First-principles data

When a free-standing (100) film of 8 cation layers cut from rock salt (Fm-3m) AlN (2×2 cell, with 2 H2O taken up on each face per 32 Å² cell) is calculated with PBEsol on r2SCAN+rVV10 geometries (remark: the same calculation in r2SCAN+rVV10 missed its lab check; it may have no barrier to the lower form; only metastable), the surface energy (mean of both faces, relative to the crystal and free H2O at 0 K) is -0.4 J/m² and the energy change from the bare film (per H2O taken up, negative if favorable) is -1.948 eV.
When a free-standing (010) slab of polar orthorhombic (Pca21) Hf$_{0.5}$Zr$_{0.5}$O$_{2}$ with 2 cation layers (polar axis along c, alternating Hf and Zr planes, clean surfaces) is calculated with HSE06 on r2SCAN+rVV10 geometries (remark: not checked against measurements; it may have no barrier to the lower form; only metastable), the surface energy (mean of both faces) is 1.7 J/m².